First-principles data

| Crystal | Symmetry | Case | Functional | Remark | Result |
|---|---|---|---|---|---|
| AlSc2N3 | Immm | (001) face, 13.9 Å thick film | GGA-PBE | - | mean distance to the nearest neighbour 2.108 Å; distance between the film's outermost nuclei 12.09 Å; shortest distance between two atoms 1.978 Å |
| Mn2RuPtP2 | Pmn2_1 | (100) face, 3.6 Å thick film | GGA-PBEsol | - | mean distance to the nearest neighbour 2.385 Å; distance between the film's outermost nuclei 2.318 Å; shortest distance between two atoms 2.299 Å |
| pyrite iridium ditelluride | - | (001) face, 9.8 Å thick film | GGA-PBE | - | mean distance to the nearest neighbour 2.634 Å; distance between the film's outermost nuclei 8.284 Å; shortest distance between two atoms 2.588 Å |
| CaCo2As2 | I4/mmm | (101) face, 7.5 Å thick film | GGA-PBE | - | mean distance to the nearest neighbour 2.404 Å; distance between the film's outermost nuclei 6.558 Å; shortest distance between two atoms 2.228 Å |
| NiFe | C2/m | (100) face, 12.3 Å thick film | GGA-PBE | - | mean distance to the nearest neighbour 2.458 Å; distance between the film's outermost nuclei 10.22 Å; shortest distance between two atoms 2.445 Å |
| NbSe2 | P63/mmc | sheet, 4 layers | PBE+D3(BJ) | - | mean distance to the nearest neighbour 2.593 Å; height between the outermost atoms 22.36 Å; mean spacing of the layers 6.327 Å |
| ferroelectric orthorhombic zirconium oxide | - | (100) face, 10.5 Å thick film | GGA-PBEsol | - | mean distance to the nearest neighbour 2.029 Å; distance between the film's outermost nuclei 9.797 Å; shortest distance between two atoms 2.019 Å |
| ZnSiPAs | Cc | (010) face, 7.7 Å thick film | r²SCAN | - | mean distance to the nearest neighbour 2.294 Å; distance between the film's outermost nuclei 6.641 Å; shortest distance between two atoms 2.232 Å |
| VSSe | P63mc | sheet, 3 layers | PBE+D3(BJ) | - | mean distance to the nearest neighbour 2.379 Å; height between the outermost atoms 14.92 Å; mean spacing of the layers 5.928 Å |
| FeSe (ferrous selenide) | P6_3/mmc | (10-10) face, 6.4 Å thick film | GGA-PBEsol | - | mean distance to the nearest neighbour 2.417 Å; distance between the film's outermost nuclei 5.278 Å; shortest distance between two atoms 2.382 Å |
| Zn2As3I | C2/c | (001) face, 15.4 Å thick film | GGA-PBE | - | mean distance to the nearest neighbour 2.519 Å; distance between the film's outermost nuclei 15.00 Å; shortest distance between two atoms 2.420 Å |
| MnCoAlSi | F-43m | (110) surface, 5.9 Å film | GGA-PBEsol | doubtful | mean distance to the nearest neighbour 2.379 Å; distance between the film's outermost nuclei 4.427 Å; shortest distance between two atoms 2.336 Å |
| SrTe | - | (110) film, about 9 Å thick, with Zn for the outermost Sr | GGA-PBEsol | - | mean distance to the nearest neighbour 2.893 Å; height between the outermost atoms 6.913 Å; distance from a replaced site to the nearest atom of the rest of the film 2.686 Å |
| InP (indium(III) phosphide) | - | (110) face, 10.3 Å thick film | DFT-LDA | - | mean distance to the nearest neighbour 2.505 Å; distance between the film's outermost nuclei 8.688 Å; shortest distance between two atoms 2.486 Å |
| CoSn2 (cobalt distannide) | I4/mcm | (101) face, 6.1 Å thick film | GGA-PBEsol | - | mean distance to the nearest neighbour 2.572 Å; distance between the film's outermost nuclei 4.707 Å; shortest distance between two atoms 2.526 Å |
| Nb3CN2 | Immm | (001) face, 14.1 Å thick film | GGA-PBEsol | - | mean distance to the nearest neighbour 2.139 Å; distance between the film's outermost nuclei 12.44 Å; shortest distance between two atoms 2.052 Å |
| cubic double perovskite Ba2CaMoO6 | - | (110) face, 12.0 Å thick film | GGA-PBE | - | mean distance to the nearest neighbour 2.131 Å; distance between the film's outermost nuclei 11.34 Å; shortest distance between two atoms 1.793 Å |
| Sb2Te3 (antimony tritelluride) | Pnma | free-standing 2D crystal, 2L | PBE+D3(BJ) | - | mean distance to the nearest neighbour 2.895 Å; height between the outermost atoms 12.82 Å; mean spacing of the layers 6.810 Å |
| CoCu | Pmmn | (001) face, 20.1 Å thick film | GGA-PBEsol | - | mean distance to the nearest neighbour 2.422 Å; distance between the film's outermost nuclei 18.77 Å; shortest distance between two atoms 2.402 Å |
| rock-salt silver(I) chloride | Fm-3m | (110) face, 11.9 Å thick film | GGA-PBE | - | mean distance to the nearest neighbour 2.703 Å; distance between the film's outermost nuclei 10.03 Å; shortest distance between two atoms 2.666 Å |
| B3N2As | Imm2 | (100) face, 8.6 Å thick film | GGA-PBE | - | mean distance to the nearest neighbour 1.630 Å; distance between the film's outermost nuclei 8.109 Å; shortest distance between two atoms 1.468 Å |
| Sn (elemental tin) | Fm-3m | (111) face, 16.4 Å thick film | GGA-PBEsol | - | mean distance to the nearest neighbour 3.274 Å; distance between the film's outermost nuclei 13.51 Å; shortest distance between two atoms 3.240 Å |
| FeCo2Ni2 | I4/mmm | (110) face, 3.5 Å thick film | GGA-PBE | - | mean distance to the nearest neighbour 2.373 Å; distance between the film's outermost nuclei 1.934 Å; shortest distance between two atoms 2.328 Å |
| TiCoBi | F-43m | (110) surface, 6.3 Å film | r²SCAN | - | mean distance to the nearest neighbour 2.484 Å; distance between the film's outermost nuclei 4.783 Å; shortest distance between two atoms 2.304 Å |
| C11b niobium disilicide | - | (001) face, 12.2 Å thick film | DFT-LDA | - | mean distance to the nearest neighbour 2.552 Å; distance between the film's outermost nuclei 10.30 Å; shortest distance between two atoms 2.496 Å |
| In4Te3 | R-3m | (10-11) surface, 7.4 Å film | GGA-PBEsol | - | mean distance to the nearest neighbour 2.973 Å; distance between the film's outermost nuclei 7.003 Å; shortest distance between two atoms 2.875 Å |
| PtNiGeSi | P2_1/m | (010) face, 3.6 Å thick film | GGA-PBE | - | mean distance to the nearest neighbour 2.293 Å; distance between the film's outermost nuclei 3.202 Å; shortest distance between two atoms 2.212 Å |
| NiVTe4 | P2_1/m | (010) face, 7.2 Å thick film | GGA-PBEsol | - | mean distance to the nearest neighbour 2.490 Å; distance between the film's outermost nuclei 5.815 Å; shortest distance between two atoms 2.405 Å |
| CuSe2 (copper diselenide) | Pa-3 | (001) face, 9.1 Å thick film | GGA-PBEsol | - | mean distance to the nearest neighbour 2.404 Å; distance between the film's outermost nuclei 7.530 Å; shortest distance between two atoms 2.371 Å |
| Pd (palladium) | - | (110) face, 9.7 Å thick film | GGA-PBE | - | mean distance to the nearest neighbour 2.728 Å; distance between the film's outermost nuclei 8.202 Å; shortest distance between two atoms 2.716 Å |
| GaSb (gallium(III) antimonide) | I-4m2 | (100) face, 16.3 Å thick film | r²SCAN | - | mean distance to the nearest neighbour 2.804 Å; distance between the film's outermost nuclei 14.04 Å; shortest distance between two atoms 2.795 Å |
| GeSb2Te4 (GST-124) | R3m | free-standing 2D crystal, thickness 1 layer | rev-vdW-DF2 | - | mean distance to the nearest neighbour 2.981 Å; height between the outermost atoms 11.10 Å; lattice constant a 4.244 Å |